First-principles data

compound & symmetry & functional & volumetric mass density [g/cm^3] & E_compound − E_competing phases [meV atom⁻¹] & cohesive energy of the solid [eV/atom] \\
\hline
Li₂BiSbO₆ & P2/c & r2SCAN & 6.35 & 16 & 4.09 \\
CaAl2SiN4 & P3121 & r2SCAN & 3.32 & 79 & 5.61 \\
RhPO₄ & Pnma & r2SCAN & 5.16 & 39 & 5.05 \\
BiHf₃Si₃BO₁₆ & P-4m2 & r2SCAN+rVV10 & 7.19 & 68 & 6.69 \\